First-principles data

formula, space group, theory, result
rhombohedral intermetallic MgAu4ZnAl2, R-3m, r²SCAN, Au 5d PDOS per atom integrated over occupied states 9.7; band center ε_5d − EF of occupied Au states -5.63 eV; Zn 3d PDOS per atom integrated over occupied states 10; band center ε_3d − EF of occupied Zn states -8.18 eV; Al 3p PDOS per atom integrated over occupied states 2.9; band center ε_3p − EF of occupied Al states -4.37 eV
trigonal cesium strontium calcium bromide Cs3Sr2CaBr9, P-3m1, r2SCAN+rVV10, effective hole mass parallel to the ab plane 2.1 m₀; hole effective mass along the c axis 2.1 m₀
monoclinic BaAg2SiTeS3, Cm, HSE06, calculated smallest valence-to-conduction band separation at the same k-point 2.10 eV; calculated electronic band gap Eg with SOC included 1.79 eV; calculated Eg^dir (with SOC) 2.09 eV
trigonal Hf3ZrC2Se2, P3m1, r²SCAN, reflectance (λ = 450 nm) 36 %; reflectance (λ = 550 nm) 46 %; reflectance (λ = 633 nm) 53 %; reflectance (λ = 650 nm) 55 %
Na2NpSbTe4, P2/m, r2SCAN+rVV10, Vzz(Sb) 3.80 ×10²¹ V/m²; ηQ(Sb) 0.61; abs(CQ) for Sb 49.8 MHz; highest nuclear quadrupole resonance frequency of antimony 14.1 MHz
Suzuki-type Li6MgCl8, Fm-3m, r2SCAN shifted to the HSE06 gap, photon energy at which the direct absorption coefficient reaches 10 μm⁻¹ 8.29 eV; absorption coefficient at 589 nm from direct transitions 0.00 per μm; theoretical maximum power conversion efficiency of a 0.5 μm thick solar cell from direct absorption 0.0 %
Mg2Ir3Zn, P63/mmc, r²SCAN, DOS(EF) 0.64 per eV per atom
AgGaTe2, P-4m2, r2SCAN+rVV10, Vzz(Te) -35.7 ×10²¹ V/m²; ηQ(Te) 0.64
hexagonal KV3O6(SeO3)2, P63, r2SCAN shifted to the HSE06 gap, no(589 nm) 2.26; refractive index n in the crystallographic c direction at λ = 589 nm 1.96
orthorhombic intermetallic Ca3Au2Bi2, Cmmm, r2SCAN+rVV10, DOS(EF) 0.30 per eV per atom
monoclinic Ge2P2S6, P21/c, r²SCAN, C11 80.2 GPa; C12 12.3 GPa; C13 12.2 GPa; C22 19.0 GPa; C23 14.9 GPa; C33 26.9 GPa
Cs2KGdAt6, Fm-3m, r2SCAN+rVV10, size of the spin moment per gadolinium atom with spin-orbit interaction included 6.99 μB; total spin magnetization with SOC 6.99 μB per formula unit
monoclinic rubidium lead manganese chloride RbPbMnCl5, C2/c, HSE06, calculated band-gap energy 4.61 eV
tetragonal magnesium cadmium zinc telluride MgCd2ZnTe4, I-4, r2SCAN+rVV10, C11 56.2 GPa; C12 37.3 GPa; C13 37.3 GPa; C33 56.3 GPa; C44 21.5 GPa; C66 22.0 GPa
tetragonal calcium nickel copper germanide CaNiCuGe2, I-4m2, r²SCAN, average QTAIM charge of Ca 1.41 e; average QTAIM charge of Ni -0.29 e; average QTAIM charge of Cu -0.16 e; average QTAIM charge of Ge -0.48 e
monoclinic lithium magnesium palladium oxide Li3Mg2PdO6, C2/m, r²SCAN, Js 0.11 T; spin polarisation at the Fermi level -96 %